We ran r2SCAN + Boltzmann transport with a constant mean free path on β-NbPd3 in Pmmn (r2SCAN structure, axes c < a < b) (remark: this method missed its lab check; a component's sign depends on the scattering that is assumed; the bands' parts of the mean Hall coefficient nearly cancel, so unequal scattering could change even its sign; so anisotropic that a polycrystal's value can lie far from the mean) and found that its weak-field ordinary Hall coefficient at 295 K with the magnetic field along the a axis is 2.60 ×10⁻¹⁰ m³/C, its ordinary R_H (B ∥ b, B → 0, 295 K) is -2.33 ×10⁻¹⁰ m³/C, its low-field ordinary R_H (295 K, H ∥ c) is 4.22 ×10⁻¹⁰ m³/C and its orientationally averaged weak-field ordinary Hall coefficient at 295 K is 1.50 ×10⁻¹⁰ m³/C.
When HfAs2 (hafnium diarsenide) in #62 (r2SCAN cell and atomic positions, with c > a > b) is calculated with HSE06 + Boltzmann transport with a constant mean free path (remark: the same calculation in r2SCAN missed its lab check; a component's sign depends on the scattering that is assumed; so anisotropic that a polycrystal's value can lie far from the mean), the weak-field ordinary Hall coefficient at 295 K with the magnetic field along the a axis is 53.7 ×10⁻¹⁰ m³/C, the ordinary R_H (B ∥ b, B → 0, 295 K) is -30.5 ×10⁻¹⁰ m³/C, the low-field ordinary R_H (295 K, H ∥ c) is 22.2 ×10⁻¹⁰ m³/C and the orientationally averaged weak-field ordinary Hall coefficient at 295 K is 15.1 ×10⁻¹⁰ m³/C.
When the Ni-Au-Sn compound Ni2AuSn4 in #166 (cell and coordinates from the r²SCAN meta-GGA) is calculated with r2SCAN + Boltzmann transport with a constant relaxation time (remark: this method missed its lab check on Hall coefficients for a constant mean free path; the mean Hall coefficient's sign depends on the scattering that is assumed; so anisotropic that a polycrystal's value can lie far from the mean), the weak-field ordinary Hall coefficient at 295 K with the magnetic field along the a axis is 1.41 ×10⁻¹⁰ m³/C, the low-field ordinary R_H (295 K, H ∥ c) is 1.10 ×10⁻¹⁰ m³/C and the orientationally averaged weak-field ordinary Hall coefficient at 295 K is 1.30 ×10⁻¹⁰ m³/C.
When Ca3Ir4Si4 (calcium iridium silicide) in #217 (cell and coordinates from the r²SCAN meta-GGA) is calculated with LAK + Boltzmann transport with a constant relaxation time (remark: the same calculation in r2SCAN missed its lab check on Hall coefficients for a constant mean free path), the low-field Hall coefficient R_0 at T = 295 K is -21.4 ×10⁻¹⁰ m³/C.
We ran r2SCAN + SOC + Boltzmann transport with a constant mean free path on B1 yttrium monotelluride (cell and coordinates from the r²SCAN meta-GGA) (remark: the same calculation in r2SCAN missed its lab check; without dispersion, so weakly bound layers or chains may lie too far apart; the lattice has imaginary phonons at 295 K in one or more functionals) and found that its low-field Hall coefficient R_0 at T = 295 K is -2.88 ×10⁻¹⁰ m³/C.
When B19 MoRh (r2SCAN cell and atomic positions, with c > a > b) is calculated with LAK + Boltzmann transport with a constant mean free path (remark: the same calculation in r2SCAN missed its lab check; the lattice has imaginary phonons at 295 K in one or more functionals), the weak-field ordinary Hall coefficient at 295 K with the magnetic field along the a axis is 1.75 ×10⁻¹⁰ m³/C, the ordinary R_H (B ∥ b, B → 0, 295 K) is 1.70 ×10⁻¹⁰ m³/C, the low-field ordinary R_H (295 K, H ∥ c) is 0.581 ×10⁻¹⁰ m³/C and the orientationally averaged weak-field ordinary Hall coefficient at 295 K is 1.34 ×10⁻¹⁰ m³/C.
When RhHg2 in P4/mmm is calculated with r2SCAN + Boltzmann transport with electron-phonon scattering (remark: this method missed its lab check on Hall coefficients for a constant mean free path), the weak-field ordinary Hall coefficient at 295 K with the magnetic field along the a axis is -0.372 ×10⁻¹⁰ m³/C, the low-field ordinary R_H (295 K, H ∥ c) is -0.363 ×10⁻¹⁰ m³/C, the orientationally averaged weak-field ordinary Hall coefficient at 295 K is -0.369 ×10⁻¹⁰ m³/C and the phonon-limited Hall mobility at 295 K from direction-averaged transport coefficients is 7.5 cm²/(V s).
We ran PBEsol + Boltzmann transport with a constant relaxation time on the Lu-Zn-Sn compound LuZnSn2 in #129 (cell and coordinates from the r²SCAN meta-GGA) (remark: the same calculation in r2SCAN missed its lab check on Hall coefficients for a constant mean free path) and found that its weak-field ordinary Hall coefficient at 295 K with the magnetic field along the a axis is -0.071 ×10⁻¹⁰ m³/C, its low-field ordinary R_H (295 K, H ∥ c) is 0.274 ×10⁻¹⁰ m³/C and its orientationally averaged weak-field ordinary Hall coefficient at 295 K is 0.044 ×10⁻¹⁰ m³/C.